Simulation summary

We ran DFT (r2SCAN) on N6NbTa4V (P-6) and found that its computed bandgap energy is 0.00 eV.
We ran SevenNet-l3i5+D3(BJ) (machine-learned potential) on AlFBrI (R3m) and found that its lowest zone-center optical phonon frequency (negative if imaginary) is -197.8 cm-1.
When Nb4S3Te5 (Cm) is calculated with r²SCAN+D3(BJ), the mean atomic volume is 24.5 Å³ per atom.
We ran PET-OMat-S (machine-learned potential) on Ni5SbSn (P4/mmm) (remark: without LO-TO splitting) and found that its ω_max(Γ) is 250 cm-1.
We ran PET-OMat-S (machine-learned potential) on Mg2BiAsP2 (P1) and found that its ΘD (elastic) is 224.5 K.
When BrHILa (R3m) (at 1.5 GPa) is calculated with HSE06+D3, the lowest zone-center optical phonon frequency (negative if imaginary) is 86.00 cm-1.
When Ti4PtAg (Cmmm) is calculated with SevenNet-0 (machine-learned potential), the bulk modulus B is 146 GPa.
We ran DD-r²SCANH on Sr2MnSnO6 (I4/m) (+2.4% biaxial strain in the (001) plane) and found that its computed bandgap energy is 1.86 eV.
We ran DFT (PBEsol) on AlCu2GaS2Se2 (C2) and found that its lowest zone-center optical phonon frequency (negative if imaginary) is 64.50 cm-1.
When SSeTe2Zr2 (P3m1) (at 1.5 GPa) is calculated with r²SCAN+D3(BJ), the mean atomic volume is 26.3 Å³ per atom.
We ran DFT (r2SCAN) on Ba4ClSbTe2 (I4/mmm) (remark: doubtful) and found that its conduction-band effective mass is 0.39 m₀.
When Al2Cd2Ga (P2/m) is calculated with hybrid DFT (HSE06), the DOS within ~0.2 eV of EF is 0.377 states/eV per atom.
We ran DFT (PBEsol) on copper(II) molybdate-III (biaxially strained by -4.5% in the (010) plane) (remark: not the ground state; doubtful: two programs disagree under PBEsol) and found that its net magnetic moment μ is 0.00 μB/atom.
When Cl6Rb3Y (R-3) is calculated with DFT (r2SCAN), the formation energy from the elements is -2.45 eV per atom.
When As4In5Sb (R3m) (uniaxial strain ∥ [11-20]: -1.5%) is calculated with hybrid DFT (HSE06), the mean atomic volume is 29.6 Å³ per atom.
When HgBe3S3Se (R3m) is calculated with DFT-LDA, the mean atomic volume is 16.9 Å³ per atom.